DFT results

A recoiling O atom in indium gallium zinc oxide (InGaZnO₄) (layered, Ga/Zn-ordered structure, axes b < a < c, bonded to 2 Ga and 2 Zn, 182-atom cell at 0 K, kicked about 3° off [-100], 58° from pointing at a bonded neighbour, on a line that passes 0.5 Å from the Ga atom 3.9 Å ahead, one trajectory after a recoil of 24.8 eV) was studied in r²SCAN molecular dynamics (remark: may be off, as a trajectory didn't conserve energy well), where its closest In-In approach in the cell equals 3.00 Å, its closest In-O approach in the cell equals 1.87 Å, its closest In-Zn approach in the cell equals 2.84 Å, its closest O-O approach in the cell equals 1.83 Å, its closest O-Zn approach in the cell equals 1.67 Å and its closest Zn-Zn approach in the cell equals 2.68 Å.